Q: What does r2SCAN+rVV10 give for BaSrNi (space group P21/m, monoclinic)?
A: The mean Bader charge (Ba) is 0.70 e, the mean Bader charge (Sr) is 0.51 e and the mean Bader charge (Ni) is -1.22 e.

Task: estimate the DFT (r2SCAN) result for LaRh2Bi2 (space group P21/m).
Answer: mean Bader charge (La) 1.58 e, mean Bader charge (Rh) -0.79 e and mean Bader charge (Bi) 0.00 e

Q: What does DFT (r2SCAN) give for YMgGa4 (space group P-6m2, hexagonal)?
A: The mean Bader charge (Y) is 1.55 e, the mean Bader charge (Mg) is 1.54 e and the mean Bader charge (Ga) is -0.77 e.

Q: What does DFT (r2SCAN) give for Co2FeAl (space group Fm-3m)?
A: The mean Bader charge (Co) is -1.09 e, the mean Bader charge (Fe) is 0.24 e and the mean Bader charge (Al) is 1.95 e.

Q: What does r2SCAN+U+rVV10 give for CsWCl6 (space group R-3)?
A: The mean Bader charge (Cs) is 0.89 e, the mean Bader charge (W) is 2.39 e and the mean Bader charge (Cl) is -0.55 e.

Task: estimate the DFT (r2SCAN) result for La2MnPt4Sn3 (space group P-4m2).
Answer: mean Bader charge (La) 1.65 e, mean Bader charge (Mn) 0.78 e, mean Bader charge (Pt) -1.37 e and mean Bader charge (Sn) 0.47 e

Task: estimate the DFT (r2SCAN) result for Os2Al3 (space group I4/mmm, tetragonal).
Answer: mean Bader charge (Os) -3.19 e and mean Bader charge (Al) 2.13 e

Q: What does DFT (r2SCAN) give for U2PtCu3Si4 (space group P-4m2, tetragonal)?
A: The mean Bader charge (U) is 1.54 e, the mean Bader charge (Pt) is -1.57 e, the mean Bader charge (Cu) is -0.19 e and the mean Bader charge (Si) is -0.23 e.

Task: estimate the DFT (r2SCAN) result for V4AgGaC2 (space group P-6m2, hexagonal).
Answer: mean Bader charge (V) 1.22 e, mean Bader charge (Ag) -0.60 e, mean Bader charge (Ga) -0.65 e and mean Bader charge (C) -1.82 e

Q: What does r2SCAN+rVV10 give for C11H18CdO10 (space group P-1, triclinic)?
A: The mean Bader charge (Cd) is 1.41 e, the mean Bader charge (H) is 0.32 e, the mean Bader charge (C) is 0.48 e and the mean Bader charge (O) is -1.24 e.

Task: estimate the DFT (r2SCAN) result for VRh2Ir (space group Cmcm, orthorhombic).
Answer: mean Bader charge (V) 1.33 e, mean Bader charge (Rh) -0.33 e and mean Bader charge (Ir) -0.66 e

Task: estimate the DFT (r2SCAN) result for CaNb2O(P4O13)(P2O7) (space group C2/m, monoclinic).
Answer: mean Bader charge (Ca) 1.70 e, mean Bader charge (Nb) 2.99 e, mean Bader charge (P) 3.90 e and mean Bader charge (O) -1.48 e

Task: estimate the DFT (r2SCAN) result for PaNiAs (space group P-6m2, hexagonal).
Answer: mean Bader charge (Pa) 1.66 e, mean Bader charge (Ni) -0.62 e and mean Bader charge (As) -1.04 e

Q: What does r2SCAN+rVV10 give for C9H13NO3 (space group P-1, triclinic)?
A: The mean Bader charge (C) is 0.43 e, the mean Bader charge (H) is 0.09 e, the mean Bader charge (O) is -1.25 e and the mean Bader charge (N) is -1.30 e.

Task: estimate the DFT (r2SCAN) result for Rb2UO2Cl4·2H2O (space group P-1, triclinic).
Answer: mean Bader charge (Rb) 0.89 e, mean Bader charge (U) 2.88 e, mean Bader charge (O) -1.08 e, mean Bader charge (H) 0.59 e and mean Bader charge (Cl) -0.68 e

Q: What does DFT (r2SCAN) give for Rh2CrGa (space group Fm-3m, cubic)?
A: The mean Bader charge (Rh) is -0.75 e, the mean Bader charge (Cr) is 0.98 e and the mean Bader charge (Ga) is 0.51 e.

Q: What does DFT (r2SCAN) give for Ti5Ni7 (space group P-3m1, trigonal)?
A: The mean Bader charge (Ti) is 1.19 e and the mean Bader charge (Ni) is -0.85 e.

Task: estimate the r2SCAN+rVV10 result for K4Pu3TiSe8 (space group R-3m, rhombohedral).
Answer: mean Bader charge (K) 0.79 e, mean Bader charge (Pu) 1.72 e, mean Bader charge (Ti) 1.65 e and mean Bader charge (Se) -1.25 e

Q: What does DFT (r2SCAN) give for NaAc(CN2)2 (space group I422, tetragonal)?
A: The mean Bader charge (Na) is 0.88 e, the mean Bader charge (Ac) is 2.28 e, the mean Bader charge (C) is 1.70 e and the mean Bader charge (N) is -1.64 e.

Q: What does DFT (r2SCAN) give for Mn2Co5SiB2 (space group P4/mbm, tetragonal)?
A: The mean Bader charge (Mn) is 0.82 e, the mean Bader charge (Co) is -0.24 e, the mean Bader charge (Si) is 0.38 e and the mean Bader charge (B) is -0.41 e.

Task: estimate the DFT (r2SCAN) result for ZrCoGa (space group P-62m).
Answer: mean Bader charge (Zr) 1.48 e, mean Bader charge (Co) -1.08 e and mean Bader charge (Ga) -0.40 e

Q: What does DFT (r2SCAN) give for TiMoZn6 (space group P4/mmm, tetragonal)?
A: The mean Bader charge (Ti) is 1.25 e, the mean Bader charge (Mo) is 0.24 e and the mean Bader charge (Zn) is -0.25 e.

Task: estimate the DFT (r2SCAN) result for SrMg2AuSi (space group I4mm).
Answer: mean Bader charge (Sr) 1.39 e, mean Bader charge (Mg) 1.48 e, mean Bader charge (Au) -2.28 e and mean Bader charge (Si) -2.07 e

Task: estimate the r2SCAN+rVV10 result for PuICl (space group P3m1, trigonal).
Answer: mean Bader charge (Pu) 1.48 e, mean Bader charge (I) -0.67 e and mean Bader charge (Cl) -0.80 e

Q: What does DFT (r2SCAN) give for Na4BiInO6 (space group C2)?
A: The mean Bader charge (Na) is 0.87 e, the mean Bader charge (Bi) is 2.49 e, the mean Bader charge (In) is 1.89 e and the mean Bader charge (O) is -1.31 e.

Q: What does r2SCAN+rVV10 give for ordered AgAlTe1.5S0.5 (space group C2, monoclinic)?
A: The mean Bader charge (Ag) is 0.24 e, the mean Bader charge (Al) is 2.10 e, the mean Bader charge (Te) is -1.10 e and the mean Bader charge (S) is -1.39 e.

Q: What does DFT (r2SCAN) give for V9O21(PO4) (space group I-4, tetragonal)?
A: The mean Bader charge (V) is 2.36 e, the mean Bader charge (P) is 3.90 e and the mean Bader charge (O) is -1.01 e.

Task: estimate the r2SCAN+rVV10 result for Na2SrP2S6·8H2O (space group C2/c).
Answer: mean Bader charge (Na) 0.89 e, mean Bader charge (Sr) 1.70 e, mean Bader charge (H) 0.59 e, mean Bader charge (P) 1.38 e, mean Bader charge (O) -1.26 e and mean Bader charge (S) -0.94 e

Task: estimate the r2SCAN+rVV10 result for Ba2CaPd4Sb3 (space group P-4m2, tetragonal).
Answer: mean Bader charge (Ba) 1.25 e, mean Bader charge (Ca) 1.32 e, mean Bader charge (Pd) -0.73 e and mean Bader charge (Sb) -0.30 e

Q: What does DFT (r2SCAN) give for Sc4NiRh2Au (space group R-3m, rhombohedral)?
A: The mean Bader charge (Sc) is 1.57 e, the mean Bader charge (Ni) is -1.24 e, the mean Bader charge (Rh) is -1.72 e and the mean Bader charge (Au) is -1.62 e.

Task: estimate the r2SCAN+rVV10 result for CoC6O2N6H8 (space group C2/m, monoclinic).
Answer: mean Bader charge (Co) 1.49 e, mean Bader charge (C) 1.32 e, mean Bader charge (O) -1.19 e, mean Bader charge (N) -1.43 e and mean Bader charge (H) 0.20 e

Q: What does DFT (r2SCAN) give for La3Ga2Al (space group P4/mmm, tetragonal)?
A: The mean Bader charge (La) is 1.17 e, the mean Bader charge (Ga) is -1.20 e and the mean Bader charge (Al) is -1.11 e.